Calculations on Ag2AlGaS4 (P2221, no. 17) (superlattice with a 2 + 2 repeat) with HSE06 (remark: doubtful: two programs disagree under PBEsol) yield a mean interatomic distance between gallium and its 4 nearest neighbouring atoms of 2.288 Å. Calculations on Co2Al2Ge (P-3m1, no. 164) with r2SCAN yield an a-axis length of 3.942 Å, a unit cell dimension c of 4.903 Å, a crystal density of 6.152 g/cm³, a ⟨dNN⟩ of 2.407 Å and a mean interatomic distance between germanium and its 6 nearest neighbouring atoms of 2.380 Å. Calculations on Ca2SnPbAsP (Pm, no. 6) (superlattice with a 2 + 2 repeat) with r2SCAN yield an E_f of -0.84 eV per atom. Calculations on Sc4AuCu2Cd (R-3m) with SevenNet-0 (machine-learned potential) yield a volume per atom of 19.2 Å³/atom. With r2SCAN, we obtain for HfFe4Zn (F-43m, no. 216) an average DOS within approximately ±0.4 eV of the Fermi level of 0.748 states/eV per atom, a spin polarization ratio near the Fermi energy of -32.90 % and a maximum spin magnetic moment on a single atom of 2.047 μ_B. Calculations on chalcopyrite MgGeSb2 with PBEsol (remark: doubtful: the gap is so narrow that the bands may be inverted) yield a hole eff. mass (directional harmonic avg.) of 0.067 m_0. Calculations on Zn2Cd2SeTe3 (R3m, no. 160) (superlattice with a 2 + 2 repeat) with PBEsol+U yield an electron effective mass of 0.07 m_0. Calculations on NbCuNi (Pma2) (2 + 2 superlattice) with PBEsol yield a volume per atom of 12.9 Å³/atom. Calculations on Ta3Ti3WIr5 (Cmm2) (1 + 1 superlattice) with SevenNet-0 (machine-learned potential) (remark: doubtful: it relaxed to a cell whose proportions differ from the given one's by over 8%) yield a VRH shear modulus G of 38.92 GPa, a polycrystalline Young's modulus (Hill) of 110.2 GPa, a highest Gamma-point phonon wavenumber of the calculated cell of 195.4 cm⁻¹, a ν (Hill average) of 0.415, a longitudinal sound velocity vl (polycrystalline) of 4.113 km s⁻¹ and a transverse wave speed cT in a polycrystalline solid of 1.564 km s⁻¹. Calculations on Fe2PtPdSi2 (P4mm) with PBEsol yield an E_f of -0.52 eV per atom. Calculations on Zn2Si (Fm-3m) with MN12-SX yield a calculated VBM–CBM gap of 0.00 eV. With r²SCAN+rVV10, we obtain for MnFeIr4Co2 (Pmmm, no. 47) (superlattice with a 1 + 1 repeat) (remark: doubtful) a bulk modulus B0 of 123 GPa.